crystal  space group  method  energy above hull [meV/atom]  cohesive energy [eV/atom]  density [g/cm³]  formation energy with spin-orbit coupling [eV/atom]
CdO6SnTe  P321, trigonal  r2SCAN  0.0  4.07  6.67  -1.436